Computed values

crystal  space group  system  theory  density of states within about 0.4 eV of the Fermi level [states/eV per atom]
Hf5S2Se6Te2  #156  neutral missing selenium atom (V_Se) (site 1 of 6), 45-atom supercell  r2SCAN+D3(BJ)  0.288